Within r2SCAN meta-GGA, a neutral Ar interstitial in FeZnSnO4 [Imma] (28-atom cell) is found to have an electronic density of states near the Fermi level (within about 0.4 eV) of 0.129 states/eV per atom, a DOS spin polarization near EF of -90.10 %, a cell spin magnetic moment of 16.15 μ_B and a maximum site-projected spin moment of 3.561 μ_B.
Within HSE06 hybrid DFT, the (101) surface of Ta4CoSi [P4/mcc] (5.8 Å film) is found to have a work function of 4.2 eV.
Within r2SCAN meta-GGA, As incorporated on the C sublattice (As_C) (site 2 of 2) in orthorhombic K2HN3C3O3 [Cmcm] (on 1 of 6 sublattice sites) is found to have a cell spin magnetic moment of 1 μ_B and a maximum site-projected spin moment of 0.199 μ_B.
Within DFT-LDA, the (100) face of cubic Rb2MnHgCl6 [Fm-3m] (film thickness 10.8 Å) (remark: not the ground state) is found to have an ionization potential (IP) of 5.4 eV.
Within r2SCAN meta-GGA, the (001) face of monoclinic CsC2N5 [C2/c] (film thickness 12.0 Å) is found to have a calculated lowest direct bandgap of 4.780 eV.
Within evGW0@r²SCAN, Ga incorporated on the Be sublattice (Ga_Be) in orthorhombic BeSiN2 (on 1 of 8 sublattice sites) is found to have a calculated largest spacing between adjacent energy levels near the Fermi level of 3.808 eV and a calculated E_gap (HOMO-LUMO) of 1.779 eV.
A neutral H interstitial (H_i) in trigonal ordered In0.5Ga0.5F3 [P-31c] (48-atom supercell, elemental reference states) was studied in HSE06 hybrid DFT (remark: doubtful: it includes the strain energy of another functional's geometry), where its formation enthalpy equals 2.4 eV.
Within DD-RSH-CAM, hexagonal GeSi5 [P-6m2] is found to have a calculated largest spacing between adjacent energy levels near the Fermi level of 0.836 eV and a calculated E_gap (HOMO-LUMO) of 0.836 eV.
A neutral Ge interstitial in SrRu2GeP [I4mm] (25-atom cell) was studied in r2SCAN meta-GGA, where its maximum displacement of a host atom from its unrelaxed position equals 0.672 Å.
monoclinic Hg3HfS2Cl6 [P2_1/c] was studied in DD-RSH-CAM, where its calculated largest spacing between adjacent energy levels near the Fermi level equals 5.320 eV and its calculated E_gap (HOMO-LUMO) equals 5.320 eV.
Within SevenNet-l3i5 (machine-learned potential), Li substituting for Cu in Zr4CuAs [P4/mcc] (1 in 4) is found to have a substitution energy E_sub of 0.8 eV.
The (101) face of B11 TiAg [P4/nmm] (film thickness 10.8 Å) was studied in r2SCAN meta-GGA, where its work function equals 4.1 eV.
rhombohedral ordered Ga0.8Al0.2As0.8Sb0.2 [R3m] was studied in DFT (PBEsol), where its Voigt–Reuss–Hill shear modulus equals 37.60 GPa, its Hill-averaged Young's modulus equals 94.54 GPa, its elastic stiffness constant C11 equals 120.2 GPa, its elastic stiffness constant C12 equals 41.57 GPa, its elastic stiffness constant C13 equals 32.19 GPa and its elastic stiffness constant C33 equals 131.4 GPa.
Cd2GePbAs4 [Fmm2] was studied in DFT (PBEsol), where its mean atomic volume equals 27 Å³/atom.
Neutral Ag on the Pd site (Ag_Pd) (12-fold site) in tetragonal Pd5Ag2Te [I4mm] (32-atom supercell, elemental reference states) was studied in r2SCAN meta-GGA, where its formation enthalpy equals 0.3 eV.
The (110) face of tetragonal CrRu2Zn [P4/mmm] (film thickness 8.1 Å) was studied in DFT (PBEsol), where its electronic density of states near the Fermi level (within about 0.2 eV) equals 0.896 states/eV per atom.
Within PET-MAD-S 1.6 (machine-learned potential), tetragonal AgCu2Al2 [P4/mbm] is found to have an elastic stiffness constant C44 of 61.79 GPa, a Hill-averaged Poisson ratio of 0.338, a longitudinal wave velocity of the polycrystalline aggregate of 4.827 km/s, an isotropic aggregate VS of 2.387 km/s and a θD from elastic constants of 329.6 K.
rhombohedral ordered CdS0.2Se0.6Te0.2 [R3m] was studied in PET-MAD-S 1.6 (machine-learned potential), where its elastic stiffness constant C44 equals 13.48 GPa, its Hill-averaged Poisson ratio equals 0.352, its longitudinal wave velocity of the polycrystalline aggregate equals 3.521 km/s, its isotropic aggregate VS equals 1.682 km/s and its θD from elastic constants equals 182.7 K.
Within N12, monoclinic Ni3Se4O10Cl2 [C2/m] (remark: not the ground state; doubtful) is found to have a calculated largest spacing between adjacent energy levels near the Fermi level of 1.435 eV.
Within r2SCAN meta-GGA, the (110) face of tetragonal Hf2ZrNi [P4/mmm] (film thickness 11.2 Å) is found to have a work function of 3.8 eV.
Within r2SCAN meta-GGA, the (11-20) face of trigonal CsSrSbBr6 [P312] (film thickness 3.8 Å) is found to have an average distance from each atom to its closest neighbor of 2.828 Å, a film thickness measured between the outermost atomic centers of 3.678 Å and a minimum interatomic distance of 2.631 Å.
Within r2SCAN meta-GGA, ilmenite-type MgGeO3 is found to have an enthalpy of formation of -2.3 eV/atom. Experimentally, MgGeO3 (phase not stated) has a formation enthalpy of -1208.3 kJ/mol (298 K).
A (110)-oriented film of ordered AlP0.5As0.5 (about 8 Å thick, with nitrogen in place of the outermost arsenic) was studied in DFT (PBEsol), where its ionization potential (IP) equals 5.1 eV.
Neutral Si on the Ir site (Si_Ir) in orthorhombic IrCo3Si2 [Pmc2_1] (supercell size: 24 atoms) was studied in r2SCAN meta-GGA, where its average outward movement of the atoms coordinating the defect site equals -0.030 Å and its maximum displacement of a host atom from its unrelaxed position equals 0.196 Å.